Simulation summary

YPdAuSi2 [I-4m2]; PBEsol+SOC; plasma energy 5.3 eV; root mean square Fermi speed 0.78 ×10⁶ m/s; coupling weighted logarithmic mean phonon energy 15 meV; coupling weighted root mean square phonon energy 22 meV; lambda times mean square phonon energy 150 meV²; phonon energy below which half of lambda lies 14 meV